La3W2N6 in I4/mmm
functional: PBEsol
average volume per atom: 14 Å³ per atom

V₃Ru₂Ga₂(101̄1) surface in R3̄m, rhombohedral, 10.7 Å thick layer
functional: r2SCAN
average DOS within approximately ±0.2 eV of the Fermi level: 0.638 states/eV per atom

RhPd₈(110) surface in I4/mmm, tetragonal, 11.6 Å thick layer
functional: r2SCAN+SOC
average DOS within approximately ±0.2 eV of the Fermi level: 2.029 states/eV per atom

isoferroplatinum (FePt₃)
functional: PBEsol
remark: not the ground state
average DOS within approximately ±0.4 eV of the Fermi level: 1.107 states/eV per atom
spin polarisation near the Fermi level: -40.36 %
largest single-site spin moment (m_max): 3.246 μ_B
experimental value: ordered moment 3.3 μB (Cu3Au type, for Fe, atomically ordered, neutron diffraction)

Ti5WGe2Si2 in Cmmm, (010) surface, 8.7 Å film
functional: HSE06
average DOS within approximately ±0.2 eV of the Fermi level: 0.526 states/eV per atom

ScIn₃S₆ in R3, rhombohedral, substitutional Sb impurity at the S site (site 2 of 2), sublattice concentration 1/18
functional: LDA
remark: doubtful: it includes the strain energy of another functional's geometry
substitution energy: 2.7 eV

Ga3PAs2 in C2
functional: GW (G0W0@r2SCAN)
calculated electronic band gap: 2.0 eV

Pt9AgCu2 in P4/mmm, In substituting for Ag, 1 in 4
functional: PBEsol
average DOS within approximately ±0.4 eV of the Fermi level: 0.841 states/eV per atom

Hf2N2O in P21/m
functional: HSE06
calculated smallest valence-to-conduction band gap at the same k-point: 2.850 eV

MnCoPdNi in P4₂/mmc, tetragonal, substitutional Pt impurity at the Co site, sublattice concentration 1/8
functional: r2SCAN
average DOS within approximately ±0.4 eV of the Fermi level: 0.562 states/eV per atom
spin polarisation near the Fermi level: -48.68 %
total magnetic moment per cell: 52.95 μ_B
largest single-site spin moment (m_max): 3.906 μ_B

Nb₄Mo, (110)-oriented slab, roughly 10 Å in thickness, corresponding to a {310} face of the cubic parent
functional: PBEsol
average DOS within approximately ±0.2 eV of the Fermi level: 1.060 states/eV per atom

Zn₄Ag₃ in I4/mmm, tetragonal
functional: WC
average DOS within approximately ±0.4 eV of the Fermi level: 0.237 states/eV per atom